Computed values

Mg5PbSSe5 (space group R3), on the lattice of Mg5HgSSe5 by DFT-PBEsol => hole effective mass (harmonic mean over directions) 1.010 m₀